Computed values

Task: estimate the harmonic transition-state theory on rev-vdW-DF2 result for the reaction SiClF* → SiCl* + F* on Si-terminated C54-TiSi2(111) (remark: this method missed its lab check on barriers).
Answer: log10(k_1/s⁻¹), forward step, T = 200 °C 3.8, log10(k_1/s⁻¹), forward step, T = 300 °C 5.3, log10(k_1/s⁻¹), forward step, T = 400 °C 6.4 and log₁₀(k_−1/s⁻¹), reverse step, per site with θ = 1 for each reacting adsorbate, T = 300 °C 8.1

Task: estimate the harmonic transition-state theory on optB88-vdW//rev-vdW-DF2 result for CH3CH2CH(ads) → CH3CH2C(ads) + H(ads) on the Ru(10-11) surface (remark: the same calculation in rev-vdW-DF2 missed its lab check on barriers).
Answer: log10(k_1/s⁻¹), forward step, T = 200 °C 11.4, log10(k_1/s⁻¹), forward step, T = 300 °C 11.7, log10(k_1/s⁻¹), forward step, T = 400 °C 11.9 and log₁₀(k_−1/s⁻¹), reverse step, per site with θ = 1 for each reacting adsorbate, T = 300 °C 3.5

Q: What does harmonic transition-state theory on optB88-vdW//rev-vdW-DF2 give for the surface step RuHCl3* + H* ⟶ RuCl3* + H2* on RuAl(100) terminated by Al (remark: the same calculation in rev-vdW-DF2 missed its lab check on barriers; a stray imaginary mode, so a lower structure may lie near; a lower minimum lies just before the saddle; no saddle was found on the path)?
A: The common logarithm of the rate constant of the forward reaction in s⁻¹ per site, at 200 °C and unit coverages is 4.9, the common logarithm of the rate constant of the forward reaction in s⁻¹ per site, at 300 °C and unit coverages is 7.1 and the common logarithm of the rate constant of the forward reaction in s⁻¹ per site, at 400 °C and unit coverages is 8.8.

Task: estimate the harmonic transition-state theory on r2SCAN+rVV10//rev-vdW-DF2 result for AlH(CH3)2* → Al(CH3)2* + H* on Al-precovered Al/Sc-terminated Al3Sc(111) (16.4 Al/nm²) (1.16 nm² surface supercell) (remark: the same calculation in rev-vdW-DF2 missed its lab check on clean surfaces' barriers; the surface itself rearranges; the layer rearranges into a lower form than its reference; an adsorbed state may be short-lived; the barrier may be too high, as the path starts above the reactants' lowest state; counts from the reactant's rearranged layer).
Answer: log10(k_1/s⁻¹), forward step, T = 200 °C 8.2, log10(k_1/s⁻¹), forward step, T = 300 °C 9.1, log10(k_1/s⁻¹), forward step, T = 400 °C 9.8 and log₁₀(k_−1/s⁻¹), reverse step, per site with θ = 1 for each reacting adsorbate, T = 300 °C 11.2

Q: What does harmonic transition-state theory on r2SCAN+rVV10//rev-vdW-DF2 give for SiHCl* → SiH* + Cl* on the Si-terminated Mo5Si3(110) surface (remark: the same calculation in rev-vdW-DF2 missed its lab check on barriers)?
A: The log10(k_1/s⁻¹), forward step, T = 200 °C is 3.4, the log10(k_1/s⁻¹), forward step, T = 300 °C is 5.0, the log10(k_1/s⁻¹), forward step, T = 400 °C is 6.1 and the log₁₀(k_−1/s⁻¹), reverse step, per site with θ = 1 for each reacting adsorbate, T = 300 °C is 1.7.

Q: What does harmonic transition-state theory on r2SCAN+rVV10//rev-vdW-DF2 give for TiCl4(ads) + AlCl2(ads) → AlCl3(ads) + TiCl3(ads) on Al-terminated γ-TiAl(110) (remark: the same calculation in rev-vdW-DF2 missed its lab check on barriers; the slab's lower magnetic state isn't used)?
A: The common logarithm of the rate constant of the forward reaction in s⁻¹ per site, at 200 °C and unit coverages is 8.3, the common logarithm of the rate constant of the forward reaction in s⁻¹ per site, at 300 °C and unit coverages is 9.0 and the common logarithm of the rate constant of the forward reaction in s⁻¹ per site, at 400 °C and unit coverages is 9.5.

Q: What does harmonic transition-state theory on r2SCAN+rVV10//rev-vdW-DF2 give for dissociation of adsorbed cyclo[CH2CH2CH2CH2CH2CH] into cyclo[CH2CH2CH2CH2CHCH]* and H* on Ni(111) (remark: the same calculation in rev-vdW-DF2 missed its lab check on barriers)?
A: The log10(k_1/s⁻¹), forward step, T = 200 °C is 10.7, the log10(k_1/s⁻¹), forward step, T = 300 °C is 11.1, the log10(k_1/s⁻¹), forward step, T = 400 °C is 11.4 and the log₁₀(k_−1/s⁻¹), reverse step, per site with θ = 1 for each reacting adsorbate, T = 300 °C is 6.3.

Q: What does harmonic transition-state theory on optB88-vdW//rev-vdW-DF2 give for SiOC(CH3)(CHC(CH3)(O))(a) fragmentation to acac(a) + Si(a) on (111)-oriented molybdenum (acac: acetylacetonate) (remark: the same calculation in rev-vdW-DF2 missed its lab check on barriers; the barrier may be too low, as DFT didn't follow the whole path)?
A: The log10(k_1/s⁻¹), forward step, T = 200 °C is 8.8, the log10(k_1/s⁻¹), forward step, T = 300 °C is 9.6, the log10(k_1/s⁻¹), forward step, T = 400 °C is 10.1 and the log₁₀(k_−1/s⁻¹), reverse step, per site with θ = 1 for each reacting adsorbate, T = 300 °C is 3.0.